Within QSGW, hexagonal InGaO3 [P63/mmc] (+3.38% shear strain between [11-20] and [0001]) is found to have a theoretical smallest direct gap of 4.657 eV. Experimentally, unstrained InGaO3 (β-Ga2O3 type, C2/m) has a band gap of 3.3 eV (approximate).
Cs2PbZn2S4 [C2/m] (-0.8% biaxial strain in the (001) plane) was studied in revPBE0, where its theoretical smallest direct gap equals 3.389 eV and its median energy of the optical transitions equals 7.077 eV.
Within HSE06@PBE, W2S3Se [Cm] (-1.2% biaxial strain in the (100) plane) is found to have a theoretical smallest direct gap of 1.975 eV.
Within HSE06, LiAgIn2Se4 (lithium silver indium selenide) [I-4, #82] is found to have a theoretical smallest direct gap of 1.804 eV, a shear modulus (Hill average) of 15.22 GPa, a Young's modulus (Hill average) of 40.44 GPa, an elastic constant C11 of 50.72 GPa, an elastic constant C12 of 31.74 GPa and an elastic constant C13 of 34.16 GPa.
Within LDA, triclinic CaGe2O5 (at 6 GPa) is found to have a theoretical smallest direct gap of 2.992 eV.
Cs2SnCl4I2 [I4/mmm, #139] was studied in GW (G₀W₀@r2SCAN), where its theoretical smallest direct gap equals 3.598 eV and its median energy of the optical transitions equals 10.47 eV.
NaAgO2 (sodium silver oxide) [Cmcm, #63] was studied in evGW0@r2SCAN, where its theoretical smallest direct gap equals 2.989 eV.
Cs4Rb4ZnHgBi4 [C2/m, #12] (at 1.5 GPa) was studied in r2SCAN, where its theoretical smallest direct gap equals 0.873 eV.
Within evGW0@PBEsol, ordered GaSe0.625S0.375 [P3m1, #156] (at 2 GPa) is found to have a theoretical smallest direct gap of 2.147 eV.
Within PBEsol, GaSc2N3 [Imm2] is found to have a theoretical smallest direct gap of 2.728 eV.
Within HSE06, Ag6TeO6 [R-3] is found to have a theoretical smallest direct gap of 1.817 eV.
MgCd2SSe2 [Imm2, #44] was studied in r2SCAN, where its theoretical smallest direct gap equals 1.719 eV.
Ca5Se2I6 [C2/m] was studied in rev-vdW-DF2, where its theoretical smallest direct gap equals 2.616 eV.
AsAlNSb [P3m1] was studied in BEEF-vdW (remark: doubtful: the gap is so narrow that the bands may be crossed or inverted), where its theoretical smallest direct gap equals 0.405 eV.
Within HSE06, Cd2Zn3Se3Te2 [Cm] (on the lattice of Mg2Zn3Se3Te2) is found to have a theoretical smallest direct gap of 1.694 eV.
Within evGW@r2SCAN, CsK2F3 (cesium potassium fluoride) [P-3m1, #164] is found to have a theoretical smallest direct gap of 10.75 eV.